Simulation summary

orthorhombic nickel monosilicide [Pnma], additional atom of sulfur, having taken the site of one Ni, which it pushed off by RPBE (remark: not checked against measurements; a host atom left its site as it relaxed) → formation energy relative to the most stable S site in the extreme Ni-rich limit, where a native defect has zero formation energy 3.09 eV, formation energy relative to the most stable S site in the extreme Si-rich limit, where a native defect has zero formation energy 1.73 eV, formation energy above that of the most favorable S site, for chemical potentials at the middle of their allowed range 2.15 eV